Simulation summary

Within CCSD(T)//ωB97X-D3(BJ), the gas-phase dissociative electron attachment e⁻ + SbMe2(NEt2) → SbMe(NEt2)⁻ + CH3 (remark: not checked against measurements) is found to have a 0 K thermochemical threshold energy of 1.41 eV.
the gas-phase dissociative ionization e⁻ + ZrF3(NMe2) → ZrF3 + NMe2⁺ (rearranged) + 2 e⁻ was studied in PBE0-D3(BJ)//ωB97X-D3(BJ) (remark: not checked against measurements), where its 0 K thermochemical threshold energy equals 9.65 eV.
the gas-phase ion-pair formation e⁻ + SiCl3(iPr-amd) → SiCl3⁻ + iPr-amd⁺ (rearranged) + e⁻ (iPr-amd: N,N'-diisopropylacetamidinato) was studied in B2GP-PLYP-D3(BJ)//ωB97X-D3(BJ) (remark: not checked against measurements), where its 0 K thermochemical threshold energy equals 6.93 eV.
the e⁻ + Mn(OH)(acac) → Mn(OH)⁻ + acac DEA reaction of the free molecule (acac: acetylacetonato) was studied in ωB97M-V//ωB97X-D3(BJ) (remark: not checked against measurements), where its 0 K thermochemical threshold energy equals 3.39 eV.
the dissociative ionization of the gas-phase tetrahydrofuran adduct MoCl₅·thf by electron impact into Cl⁺, neutral MoCl₄·thf and 2 electrons (thf: tetrahydrofuran) was studied in ωB97M-V//ωB97X-D3(BJ) (remark: not checked against measurements), where its 0 K thermochemical threshold energy equals 14.59 eV.
Within CCSD(T)//ωB97X-D3(BJ), the gas-phase dissociative electron attachment e⁻ + InCpMe2 → InMe2 + Cp⁻ (remark: not checked against measurements) is found to have a 0 K thermochemical threshold energy of 0.85 eV.
Within PBE0-D3(BJ)//ωB97X-D3(BJ), the gas-phase dissociative electron attachment e⁻ + SbMe2(NiPr2) → SbMe(NiPr2)⁻ + CH3 (remark: not checked against measurements) is found to have a 0 K thermochemical threshold energy of 1.47 eV.
Within r2SCAN-D4//ωB97X-D3(BJ), the gas-phase ion-pair formation e⁻ + FeCpEt(CO)2 → FeEt(CO)2⁺ + Cp⁻ + e⁻ (remark: not checked against measurements) is found to have a 0 K thermochemical threshold energy of 9.08 eV.
the gas-phase dissociative electron attachment e⁻ + Hf(NH2)3(NMe2) → Hf(NH2)2(NMe2) + NH2⁻ was studied in CCSD(T)//ωB97X-D3(BJ) (remark: not checked against measurements), where its 0 K thermochemical threshold energy equals 3.82 eV.
the gas-phase dissociative electron attachment e⁻ + CrO2Et2 → Cr(O)Et2 + O⁻ was studied in ωB97M-V//ωB97X-D3(BJ) (remark: not checked against measurements; unsure, as CCSD(T) disagrees; the double hybrid and the other functionals disagree), where its 0 K thermochemical threshold energy equals 3.39 eV.
Within B2GP-PLYP-D3(BJ)//ωB97X-D3(BJ), the gas-phase dissociative ionization e⁻ + YEt2(OH) → YEt2 + OH⁺ + 2 e⁻ (remark: not checked against measurements) is found to have a 0 K thermochemical threshold energy of 18.50 eV.
the gas-phase ion-pair formation e⁻ + V(SMe)4 → V(SMe)3⁺ (rearranged) + SMe⁻ + e⁻ was studied in r2SCAN-D4//ωB97X-D3(BJ) (remark: not checked against measurements), where its 0 K thermochemical threshold energy equals 8.12 eV.